Simulation summary

| Compound | Symmetry | Functional | Interband ε2 (0.5 eV) | Interband ε2 (0.75 eV) | Interband ε2 (1 eV) | Interband ε2 (1.25 eV) | Interband ε2 (1.5 eV) | Interband ε2 (2 eV) |
|---|---|---|---|---|---|---|---|---|
| zirconium gold carbide Zr2AuC | Cmcm | DFT-r2SCAN | 57 | 41 | 27 | 18 | 17 | 16 |